Computed values

Compound	Theory	Remark	Result
Pt/Cl/Si(100)-(2×1) (single Pt adatom, one Cl per dimer atom)	r²SCAN+rVV10	this method missed its lab check on barriers; the adatom is metastable, as it's lower once it enters or rearranges the surface; it may sink or react before it hops	ΔE_hop, easy direction 0.284 eV; activation energy for adatom hopping in the second easiest direction 1.005 eV
isolated W adatom on Cu(111) covered with 0.25 ML of I	PBEsol	not checked against measurements; a lower site was missed; the adatom is only metastable, as it can enter the surface; the adatom is metastable, as it's lower once it enters or rearranges the surface; it may sink or react before it hops; functionals disagree on its spin; the added element's arrangement is assumed	ΔE_hop, easy direction 0.281 eV